DD-r²SCANH run on Fr2NaH3 (space group I4/mmm, no. 139) finished: computed minimum vertical band gap = 4.726 eV
HSE06 run on LiSrP (space group P-6m2, no. 187) finished: computed minimum vertical band gap = 1.786 eV
TASK run on KAgSe (space group P4/nmm, no. 129), +3.6% shear strain between [001] and [110] finished: computed minimum vertical band gap = 2.014 eV
r2SCAN run on Ga2S2Se (space group Cc), -1% biaxial strain in the (001) plane finished: computed minimum vertical band gap = 2.219 eV
LDA run on Bi4SOSe2Cl4 (space group Cm, no. 8), +4.5% uniaxial strain along [001], other dimensions held finished: computed minimum vertical band gap = 1.645 eV
LDA run on CsZnBiF6 (space group P312, no. 149), -1.5% biaxial strain in the (10-10) plane finished: computed minimum vertical band gap = 4.606 eV
DD-r²SCANH run on SnPS3 (space group R-3, no. 148), -1% uniaxial strain along [11-20] finished: computed minimum vertical band gap = 2.671 eV
PBEsol run on GaAlN2 (space group P4/mmm, no. 123), +2% biaxial strain in the (100) plane, other dimensions held finished: computed minimum vertical band gap = 1.782 eV
PBE0 run on InGa3P3Sb (space group Pm), +4.5% shear strain between [010] and [100] finished: computed minimum vertical band gap = 1.187 eV, energy difference ΔE with respect to the unstrained lattice = 6.804 meV atom⁻¹, stress in shear = 2.049 GPa
HSE06 run on CdPtSn2O6 (space group Cmmm, no. 65), at 6 GPa (remark: doubtful) finished: computed minimum vertical band gap = 1.721 eV
HISS+SOC run on Pb2HfTiO6 (space group Imm2, no. 44), at 12 GPa finished: computed minimum vertical band gap = 3.588 eV
BEEF-vdW run on calcium squarate (CaC4O4) (space group I41/amd, no. 141) finished: computed minimum vertical band gap = 3.953 eV
HSE06 run on BaSrMgWO6 (space group F-43m) finished: computed minimum vertical band gap = 4.427 eV
HSEsol run on K3NaTe2 (space group P-4m2) finished: computed minimum vertical band gap = 2.765 eV
GW (G0W0 from r²SCAN) run on Al7P3As3Sb (space group R3m, no. 160) finished: computed minimum vertical band gap = 1.815 eV
TPSS run on alpha-Zr2N2S finished: computed minimum vertical band gap = 1.709 eV